Calculated properties

Compound & Case & Functional & Remark & ¹¹⁵In NMR quadrupolar coupling parameter C_Q [MHz] & Electric field gradient asymmetry parameter \\
\hline
amorphous InGaZnO4 (cooled at 3 K/ps) & In atom (bonded to 6 O; 3.16 Å from the defect) at interstitial H (charge +1; as a hydroxyl; nearest metals Zn at 2.3 Å, Ga at 2.4 Å, Zn at 2.4 Å, In at 2.6 Å and Zn at 2.7 Å) & r²SCAN & such values missed their lab check, which had only other elements; a learned potential made the glass & 228 & 0.88 \\